PBEsol predicts that Hf<sub>3</sub>TiPd<sub>2</sub> (P4mm, No. 99) has an electronic density of states near the Fermi level (within about 0.2 eV) of 0.656 states/eV per atom, a shear modulus (VRH average) of 62.58 GPa, a Young's modulus (Voigt–Reuss–Hill average) of 164.8 GPa, a second-order elastic constant C<sub>11</sub> of 237.1 GPa, a second-order elastic constant C<sub>12</sub> of 97.16 GPa and a second-order elastic constant C<sub>13</sub> of 126.0 GPa.

r²SCAN+SOC gives Pt<sub>2</sub>CuZn (Pmmm, No. 47) an electronic density of states near the Fermi level (within about 0.2 eV) of 0.353 states/eV per atom and an average Fermi velocity of 6.865 10⁵ m/s.